Mg4W3TeO16 [C2]
functional: HSE06
excess enthalpy over a mechanical mixture of P2/c MgWO₄ and P2/c MgTeO₄: -5.696 meV atom⁻¹